Computed values

Compound; Space group; Method; Remark; Formation enthalpy [eV per atom]
strontium cadmium sulfide Sr3CdS4; Pm-3m; rev-vdW-DF2; -; -1.9
CdHg2Te2Se; Cmc21; PET-OMAD-S (machine-learned potential); -; -0.2
ordered AuIn0.5Al1.5; P-4m2; HSE06; -; -0.4
Pb4CGe3; P3m1; PBEsol; -; 0.6
BaAg2PtAu; I4mm; optB88-vdW; -; -0.4
IrRhZnAl; F-43m; AM05; -; -0.7
intermetallic Hf3Mn2Pd; P4/mmm; r2SCAN-L; -; -0.4
Rb3SeF; Pm-3m; r2SCAN+D3(BJ); -; -1.9
SrHg2Ga2; I4/mmm; MS-PBEl; -; -0.4
scandium zinc silicide Sc4Zn3Si; R-3m; LDA; doubtful: it includes the strain energy of another functional's geometry; -0.5
SrAgCuGe2; I-4m2; AM05; doubtful: it includes the strain energy of another functional's geometry; -0.3
copper aluminum germanide CuAl6Ge2; P-62m; OFR2; -; 0.0
In2Ga2N3As; Pmm2; PBEsol; -; -0.1
rubidium copper sulfide RbCuS; P6_3/mmc; r2SCAN; -; -0.8
Hg3S2Se; C2/c; r2SCAN; -; -0.2
lanthanum lead titanium oxide La2PbTiO6; R-3; HSE06; -; -2.9